First-principles data

At the r2SCAN level, VSO4 (Cmcm) (temperature: 300) shows a share of the heat-carrying phonons' scattering that is by four-phonon collisions at 300 K by the Boltzmann equation in r2SCAN of 9.5 % and a free path beyond which half of the heat is carried at 300 K by the Boltzmann equation in r2SCAN of 35.3 nm. According to r2SCAN, Zn2OSe (I-42d) has a lattice thermal conductivity in its best direction at 300 K by the Boltzmann equation in r2SCAN of 12.28 W/(m K). At the TASK level, Sn3GeO6 (R3) shows a calculated excess of the least direct gap over the band gap in TASK of 0.00 eV. At the r2SCAN level, CaB2O4 (P-3c1) shows a magnetic moment of 0.0 μB per atom. According to r2SCAN, Sr2ZrO4 (No. 61) has a density of 5.08 g/cm³, an energy above competing phases of 15 meV/atom and a cohesive energy of 6.35 eV/atom. According to r2SCAN, RbHgAlSe3 (No. 14) (temperature: 300) has a lattice thermal conductivity in its best direction at 300 K by the Boltzmann equation in r2SCAN of 0.55 W/(m K), a mean lattice thermal conductivity with one isotope of each element at 300 K by the Boltzmann equation in r2SCAN of 0.34 W/(m K), a share of the heat-carrying phonons' scattering that is by four-phonon collisions at 300 K by the Boltzmann equation in r2SCAN of 20.0 %, a free path beyond which half of the heat is carried at 300 K by the Boltzmann equation in r2SCAN of 6.9 nm, a lattice thermal conductivity along a at 300 K by the Boltzmann equation in r2SCAN of 0.28 W/(m K) and a lattice thermal conductivity along b at 300 K by the Boltzmann equation in r2SCAN of 0.20 W/(m K). According to the Boltzmann equation for a metal (r2SCAN, scaled by Ziman's formula, with PBEsol's spin-orbit correction), La2ThH6 (No. 139) has a phonon-limited resistivity at 77 K by Ziman's formula in r2SCAN, with any correction for spin-orbit coupling of 2.72 μΩ cm. At the HSE06 level, zinc pyrophosphate (Zn2P2O7) (No. 5) shows a calculated least direct gap of 6.33 eV, a density of 3.15 g/cm³ and an energy above competing phases of 31 meV/atom. In the lab, Zn2P2O7 (α, C2/c) shows a density of 4.13 g/cm³ (single crystal, X-ray density, X-ray diffraction). According to r2SCAN, ditungsten trinitride (W2N3) (No. 189) has a formation energy of -0.4 eV per atom. According to r2SCAN, a (3 0 1)-oriented surface of FeIr8 (No. 139) has a surface energy of 2.4 J/m². According to strained cells' stresses (r2SCAN), Ru2HfSi (Fm-3m) (temperature: 600, bands: hse06, carriers: holes, doping: 19) has a longitudinal modulus, as AMSET was given it of 409 GPa. According to r2SCAN, BaAg2Sn2 (No. 139) has a magnetic moment of 0.0 μB per atom.